| Formula | Case | Theory | Remark | Initial-state O 1s chemical shift referenced to the substrate signal [eV] |
|---|---|---|---|---|
| hydroxylated hexagonal La<sub>2</sub>O<sub>3</sub>(0001) (10.0 OH/nm²) | surface O atom (bonded to 3 La, and to Si of the adsorbate; 0.1 Å below the adsorbate-free surface's top heavy atom) beside reacted SiMe3Cl (split into C3H9Si (on O) and Cl (on La)), adsorbate coverage of 0.83 per nm² | r2SCAN ΔSCF on r2SCAN+rVV10 geometries | its lab check passed, but had no case like this; one of several forms of this termination; the surface is metastable, as it has a lower form; the substrate's O line converged slowly; other products may be lower | 0.80 |